Simulation summary

According to PET-OMAD-S (machine-learned potential), La4AgAuGa4 (Cm, no. 8) has a lowest optical phonon at the zone centre (negative if imaginary) of 41.83 cm⁻¹.